Calculated properties

N DB with two Ga back bonds and one Al back bond near the Si₃N₄/Al₀.₂₅Ga₀.₇₅N interfaces on the polar faces, 1.0 Å into the Al0.25Ga0.75N from interface 2, the N face, (000-1), of Al0.25Ga0.75N against Si3N4, total charge +1, reaction: N-H + H on an anion → bare N + H2 by HISS (remark: one path at one site in one model; the bonds that change differ from those named; the H2 is bound to the site; a doubtful saddle; no saddle lies above both ends; more than one step, with one saddle converged; a lower spin state wasn't relaxed; not checked against measurements) → energy of the transition structure minus the summed energies of a lone neutral dangling bond, a gas-phase H₂ molecule and a hole at the Al₀.₂₅Ga₀.₇₅N VB maximum -0.92 eV